With r2SCAN+rVV10 on r2SCAN geometries, we obtain for an extra Ni atom in amorphous SiO2 of ordinary density, built by bond switching (charge 0, mean over cells' lowest sites) (remark: not checked against measurements; the glass is a bond-switching model) a solution energy (against bulk Ni) of 2.87 eV and a solution energy (against a free Ni atom) of -1.98 eV.